Computed values

At the rev-vdW-DF2 level, IrCl(CO)3 adsorbed on Al/Ir-terminated IrAl(110) precovered with 7.8 H per nm² (1.02 nm² cell) (remark: a bond is so stretched that an adsorbate may be little more than its pieces; an adsorbed state may be short-lived) shows a smallest bond length between Ir of the adsorbate and Al of the surface of 2.61 Å, a shortest bond from adsorbate Ir to surface Ir of 2.80 Å, a smallest bond length between C of the adsorbate and Ir of the surface of 2.05 Å, a smallest bond length between Cl of the adsorbate and Ir of the surface of 2.52 Å, a smallest bond length between Cl of the adsorbate and Al of the surface of 2.57 Å and a longest Ir-C bond length in the adsorbate of 2.02 Å.